Calculated properties

ordered Mg0.25Cd0.25Zn0.5Se in I-42m, no. 121 was studied in r2SCAN meta-GGA, where its density equals 4.835 g/cm^3, its average nearest-neighbor distance equals 2.504 Å, its lattice parameter along the a axis equals 5.823 Å, its c lattice constant equals 11.82 Å and its average bond length from Se to its 4 closest atoms equals 2.536 Å.